Simulation summary

formula; symmetry; system; theory; remark; result
clean aluminum (111) surface; -; reaction GeH4 → GeH3* + H* (dissociative adsorption), in-plane supercell area 1.10 nm²; transition-state theory on r2SCAN+rVV10; this method missed its lab check on barriers; "log rate (base 10, s⁻¹ per free site) with the gas at 1 Torr as the initial state, at 100 °C -2.1; log rate (base 10, s⁻¹ per free site) with the gas at 1 Torr as the initial state, at 200 °C -0.9; log rate (base 10, s⁻¹ per free site) with the gas at 1 Torr as the initial state, at 300 °C -0.1; log rate (base 10, s⁻¹ per free site) with the gas at 1 Torr as the initial state, at 400 °C 0.6; log10 k (s⁻¹) for barrier crossing from the adsorbed state, 100 °C 4.2; log10 k (s⁻¹) for barrier crossing from the adsorbed state, 200 °C 5.8"
4H-carborundum; -; (As_Si–B_Si) defect complex, 4H polytype, charge state 0, first Si site: 4 C neighbours at 1.88–1.89 Å, second Si site: 4 C neighbours at 1.89–1.90 Å; r²SCAN; such values missed their lab check; "initial-state Si 2p core-level shift (CLS) in binding energy vs. pristine bulk, mean over 2 atoms 3.4 Å from the defect centre -0.15 eV; initial-state Si 2p core-level shift (CLS) in binding energy vs. pristine bulk, mean over 2 atoms 4.0 Å from the defect centre -0.17 eV; initial-state Si 2p core-level shift (CLS) in binding energy vs. pristine bulk, mean over 2 atoms 4.4 Å from the defect centre -0.19 eV; initial-state C 1s core-level binding energy shift relative to the pristine crystal for an atom 4.5 Å from the defect center 0.18 eV"
bulk Si (Fd-3m) containing Be_Si defects at a site fraction of 1.56% (7.7×10²⁰ cm⁻³); -; periodic dopants in the neutral charge state, lattice vectors of the r2SCAN-relaxed undoped host, spin-orbit effects omitted; r²SCAN; not checked against measurements; "Fermi-surface band velocity as a fraction of the undoped band's, corrected for folding by the dopant superlattice 0.97; spectral weight of the unfolded band at the Fermi surface 72 %; projection of the band onto Be atoms at the Fermi surface 7.8 %; pre-doping band weight on the replaced atom at EF 1.6 %"
Li-substituted polar orthorhombic HfO₂ with Li on 6.25% of cation sites and 4.69% of the O sites vacant to compensate it; -; zero stress, one Hf₃₀Li₂O₆₁ special quasirandom structure (SQS); r2SCAN+rVV10; not checked against measurements; "a-axis length 5.193 Å; unit-cell edge b 5.027 Å; lattice parameter c 5.074 Å"
W replacing Sc at the Σ11(113)[11̄0] symmetric tilt GB of L1_2-Al₃Sc; -; area per solute atom of 1.11 nm²; RPBE; not checked against measurements; effect of solute on work of separation, per solute atom, Rice-Wang (positive = cohesion-enhancing, negative = embrittling), ground-state solute site on either fracture surface 0.17 eV
alpha-quartz silicon dioxide; P3₂21, no. 154; (C_Si–Kᵢ) defect complex, charge 0, spin 1/2, about C1 symmetry, nucleus: Si with 4 O at 1.59 to 1.64 Å, 2.74 Å from the atom with the most spin; PBEsol on HSE06 geometries; the isotropic part lacks core polarization; "²⁹Si Fermi contact term -12.7 MHz; b(²⁹Si) (A∥ = a + 2b) -1.80 MHz"
theta-aluminium oxide; -; Kᵢ, in the most stable geometry along its diffusion pathway; r²SCAN; not checked against measurements; "ΔV_rel (q = +1, EF = EV) 19.0 Å3; relaxation volume ΔV_rel of the +1 charge state, Fermi energy at the conduction band edge 26.1 Å3"
amorphous indium titanium oxide (In:Ti = 5:1 in atomic ratio) with interstitial hydrogen; -; EF = E_CBM, μ = ½E(H₂); DD-PBE0; "a learned potential made the glass; the activation energy is too high, to judge by measurements on In-Ga-Zn oxides"; σ over samples of min E_f + Em (long-range), charge +1 0.06 eV
boron nitride (BN); P6₃/mmc, no. 194; layered hexagonal form, shear on (101̄0) in [1̄21̄0], remaining stress components zero; r2SCAN+rVV10; -; Cauchy shear stress at 1.4% shear strain 5.10 GPa
bare monoclinic HfO2(-111); -; recoil ejection of O from the surface, kick 50° from the outward normal at a random open azimuth to the O atom, which has 2 O-Hf bonds to the surface and is outermost, 1.31 nm² cell at 0 K, one trajectory after a recoil of 16.11 eV; r2SCAN molecular dynamics; -; "out-of-plane kinetic energy of the oxygen atom at 5.99 fs 5.03 eV; out-of-plane kinetic energy of the oxygen atom at 13.85 fs 2.87 eV; out-of-plane kinetic energy of the oxygen atom at 22.92 fs 2.20 eV; out-of-plane kinetic energy of the oxygen atom at 33.45 fs 1.64 eV; out-of-plane kinetic energy of the oxygen atom at 45.4 fs 1.15 eV; out-of-plane kinetic energy of the oxygen atom at 59.94 fs 0.86 eV"
amorphous Ga-Zn oxide (Ga:Zn = 5:1); -; "O atom (neighbours Ga at 1.86 Å (which has 3 O), Ga at 1.88 Å (5 O), Ga at 1.96 Å (5 O); 3.44 Å from the defect) at an O vacancy holding one H (charge 0; as H on metal; the missing O was bonded to 3 Ga and 1 Zn; nearest metals Ga at 1.6 Å, Ga at 1.9 Å, Ga at 2.0 Å, Zn at 2.6 Å and Ga at 3.5 Å)"; r²SCAN; "not checked against measurements; a learned potential made the glass; this form is never the stable one in HSE06"; "¹⁷O isotropic hyperfine coupling constant -69.2 MHz; smallest-magnitude principal value of the ¹⁷O hyperfine tensor -59.7 MHz; intermediate-magnitude ¹⁷O A-tensor principal component -60.0 MHz; ¹⁷O hyperfine tensor eigenvalue of greatest magnitude -88.1 MHz"
bare W(110) slab; -; "C atom (bonded to N and 2 C, and to W of the surface; C-N 1.41 Å, C-C 1.42 to 1.45 Å, C-surface W 2.20 Å) of intact adsorbed benzotriazole, coverage = 0.88/nm2"; RPBE ΔSCF on r2SCAN+rVV10 geometries; its lab check passed, but had no case like this; C 1s BE (vs. EF, one-point calibration to experiment) 285.41 eV
gas-phase reaction Hf(CH3O)(MeCp)2(CH3) + B(OH)(OSiH3)2 → Hf(OB(OSiH3)2)(CH3O)(MeCp)2 + CH4; -; "second reactant: a molecular model of boron's hydroxyl; surface modeled: silica"; r2SCAN-D4//ωB97X-D3(BJ); not checked against measurements; ΔrH(298 K) -185.5 kJ mol⁻¹
tungsten monocarbide (WC); P6̄m2, no. 187; cadmium diffusion via vacancies, W-site substitutional–vacancy pair, vacancy also on the W site; optB86b-vdW on r2SCAN geometries; the same calculation in r2SCAN missed its lab check; Ea for diffusion at constant cv 3.17 eV
reaction HN(CH3)2* → N(CH3)2* + H* on Al-terminated γ-TiAl(110) precovered with 8.8 C per nm²; -; slab cell with a surface area of 1.37 nm²; r2SCAN+rVV10//rev-vdW-DF2; "the same calculation in rev-vdW-DF2 missed its lab check on clean surfaces' barriers; the layer has a lower arrangement that the search missed; the surface itself rearranges; counts from the reactant's rearranged layer; may include a further rebuilding of the surface; the layer is metastable; the slab's lower magnetic state isn't used"; difference in gas-referenced transition-state energy between the covered and clean surfaces (covered − clean) -1.36 eV
supported Au_2 cluster on bare InP(110); -; minimum-energy surface-parallel geometry; r2SCAN+rVV10; -; "minimum intra-cluster Au-Au bond length 2.64 Å; d_min to surface P 2.35 Å; Bader charge transfer from the cluster to the support (positive when the cluster loses electrons) -0.45 e; ms of the cluster (Hirshfeld, net) 0.0 Bohr magnetons; energy to detach the cluster from the support with its shape held frozen (positive if bound) 4.00 eV"
osmium (Os); P6₃/mmc, no. 194; Cd_Os; r²SCAN; not checked against measurements; dissolution energy of Cd, referenced to bulk Cd 2.62 eV
complex of RuH(PF₃)₄ with H₂O produced in the gas-phase abstraction reaction between RuH₂(PF₃)₄ and OH; -; spin doublet; PBE0-D3(BJ)//ωB97X-D3(BJ); not checked against measurements; ΔH_298 with respect to the isolated reactants -185.1 kJ mol⁻¹
alpha-arsenic(III) telluride; C2/m, no. 12; Pd_As, 4i Wyckoff site, 6 Te neighbours, mean distance 2.87 Å; r2SCAN+rVV10 with HSE06 band edges; "a further charge may be stable; this method missed its lab check"; "highest thermodynamically stable charge state 1 e; lowest stable charge state 0.00 e"
H-terminated Si(110) (apart from the reaction site); -; band of the umbrella of CH3 bonded to Ga (2 modes per cell) at the reacting site after the step Ga(CH3)3(g) → Ga(CH3)2* + CH3* (at two bonded surface atoms (bare Si and bare Si)), 1.3 nm² per periodic cell; r2SCAN+rVV10; "not checked against measurements; the product may have lower forms"; integrated IR absorption intensity per cell, polarised along the surface normal 2.1 km/mol
aqueous oxidation of the Si-Si bond of Si(OH)3-SiH2BH3⁻ (a cluster model of boron-doped silicon) by HO2⁻; -; 3 additional explicit water molecules, 1 M etchant, stepwise oxidation; LC-ωPBE-D3(BJ)/SMD//B3LYP-D4; "this method missed its lab check; continuum solvation is poor at so high a charge"; "Gibbs energy of activation at 25 °C taken as the largest increase from the reactants or any preceding minimum 77.0 kJ mol⁻¹; common logarithm of the transition-state theory (TST) rate per bond per second in 1 molar etchant at 25 °C -0.7"
aluminium nitride (AlN); -; (B_Al–Sc_Al) defect complex, charge -1, spin 1/2, about C1 symmetry, nucleus: Al with 4 N at 1.90 to 1.94 Å, 2.84 Å from the atom with the most spin; HSE; -; "²⁷Al nuclear quadrupole coupling constant (NQCC) -2.03 MHz; asymmetry parameter of the electric-field-gradient (EFG) tensor 0.48; site spin magnetisation (Voronoi-cell integration) 0.121 electrons; local s-channel spin population (PAW-sphere projection) 0.003 electrons; atomic p spin population ρp (PAW sphere) 0.015 electrons; atomic d spin population ρd (PAW sphere) 0.012 electrons"
reaction Cu(hfac)(cod)* → Cu(cod)* + hfac* on Al-terminated θ-CuAl2(001) precovered with 13.7 H per nm²; -; 1.83 nm² cell, cod: 1,5-cyclooctadiene, hfac: hexafluoroacetylacetonate; RPBE//rev-vdW-DF2; "the surface itself rearranges; the layer rearranges into a higher form than its reference, and a lower one may exist; an adsorbed state may be short-lived; it may split as it lands; the barrier may be too high, as the path starts above the reactants' lowest state; the saddle has no imaginary mode on a rigid slab; may include a further rebuilding of the surface"; reaction barrier measured from the adsorbed reactant 0.73 eV
HfZrO4; Pc; Al on Zr's site next to Ti on Hf's site, polar orthorhombic phase, Hf and Zr in alternate (001) planes, charge -2, spin 1/2, about C1 symmetry, nucleus: Zr with 7 O at 2.05 to 2.23 Å, 3.4 Å from the atom with the most spin; PBEsol on HSE06 geometries; "hardly checked against measurements for such a metal; the isotropic part is numerically unsure by about 3 MHz; the isotropic part lacks core polarization"; isotropic ⁹¹Zr HFCC -7.26 MHz